First-principles data

formula & system & functional & remark & difference in gas-referenced transition-state energy between the covered and clean surfaces (covered − clean) [eV] \\
\hline
cleavage of CH$_{3}$OH* into CH$_{2}$OH* and H* on the (111) face of iridium predosed with 2.5 Me-amd per square nanometre & 1.61 nm² cell, Me-amd: N,N'-dimethylacetamidinate & RPBE//rev-vdW-DF2 & it binds differently on the clean surface; the clean surface's cell may differ in width & 0.45 \\